DFT results

## ordered AuBr₀.₅I₀.₅, sulfur at the iodine position (SI) in a sheet, site fraction 1/9
HSE results
remark: doubtful
electron affinity: 4.76 eV

## Cu₂HgSiS₃Se (Cm), (0 1 0) surface plane, film 3.9 angstroms in thickness
r2SCAN+D3(BJ) results
electron affinity: 4.77 eV

## MgTe (magnesium telluride), film, in (010) orientation,, ~14 Å thick, outermost Te replaced by S
GGA-PBEsol results
electron affinity: 3.60 eV

## MgCdSeTe (Cc), (010) surface, 4.4 Å film
GGA-PBEsol results
electron affinity: 3.37 eV

## IrSbTe (P2₁3), (0 0 1) surface plane, film 9.6 angstroms in thickness
HSE results
electron affinity: 4.46 eV

## Pb₃SnSe₄ (C2/m), (0 1 0) surface plane, film 10.7 angstroms in thickness
HISS+SOC results
electron affinity: 4.69 eV

## SnGe₂SeTe₂ (Cm), (0 1 0) surface plane, film 6.3 angstroms in thickness
HSE results
electron affinity: 4.18 eV

## ZrS₂Br₂, atomically thin sheet
r2SCAN+rVV10 results
electron affinity: 4.55 eV

## Ga₆PAs₅ (C2), (1 0 0) surface plane, film 17.9 angstroms in thickness
HSE results
electron affinity: 3.85 eV

## ordered Mg₀.₅Zn₀.₅S (Pnma), (0 1 0) surface plane, film 7.3 angstroms in thickness
r2SCAN+D3(BJ)-ATM results
remark: doubtful: the cells may differ in a second way, such as a distortion that only some of them made, so their differences needn't come from the stated change
electron affinity: 3.03 eV

## CuV₂O₆ (copper metavanadate) (P1̄), (1 1 0) surface plane, film 12.8 angstroms in thickness
WC results
electron affinity: 7.43 eV

## CdIn₄As₄Se (R3m), (112̄0) surface plane, film 6.5 angstroms in thickness
SOGGA results
electron affinity: 4.48 eV